Formula; Case; Theory; Remark; Initial-state In 1s core-level binding energy shift relative to the In average in the defect-free film [eV]; Initial-state In 1s core-level binding energy shift relative to the same atom in the defect-free structure [eV]
a-InGaZnO (In:Ga:Zn = 4:2:3); "In atom (bonded to 5 O; 2.90 Å from the defect) at interstitial H (charge +1; as a hydroxyl; nearest metals Zn at 2.3 Å, Zn at 2.4 Å, Zn at 2.8 Å, In at 2.9 Å and Zn at 2.9 Å)"; r²SCAN; "not checked against measurements; a learned potential made the glass; without the cell's charged background, about 0.2 eV higher per unit of positive charge; with the core hole its sign may differ"; -0.25; -0.01
a-InGaZnO (In:Ga:Zn = 4:1:1); "In atom (bonded to 5 O; 3.60 Å from the defect) at interstitial H (charge -1; as H on metal; nearest metals In at 1.8 Å, In at 2.5 Å, In at 2.9 Å, Zn at 3.3 Å and Zn at 3.5 Å)"; r²SCAN; "not checked against measurements; a learned potential made the glass; usually not the lowest form at this charge; includes a lasting rearrangement of the glass; without the cell's charged background, about 0.2 eV higher per unit of positive charge; with the core hole its sign may differ"; 0.03; 0.05
a-InGaZnO (In:Ga:Zn = 10:1:1); "In atom (bonded to 6 O; to 5 O without the defect; 3.98 Å from the defect) at interstitial H (charge -1; as H on metal; nearest metals In at 1.7 Å, In at 2.2 Å, Zn at 2.3 Å, Zn at 3.4 Å and In at 3.5 Å)"; r²SCAN; "not checked against measurements; a learned potential made the glass; usually not the lowest form at this charge; includes a lasting rearrangement of the glass; without the cell's charged background, about 0.2 eV higher per unit of positive charge; with the core hole its sign may differ"; -0.02; -0.05
a-InGaZnO (In:Ga:Zn = 5:1:6); "In atom (bonded to 5 O and 1 H; to 5 O without the defect; 2.36 Å from the defect) at an O vacancy holding two H (charge 0; as two H on metals; the missing O was bonded to 3 In; nearest metals In at 2.0 Å, In at 2.4 Å, In at 2.5 Å, In at 2.6 Å and In at 3.1 Å)"; r²SCAN; "not checked against measurements; a learned potential made the glass; includes a lasting rearrangement of the glass; with the core hole its sign may differ"; 0.37; 0.46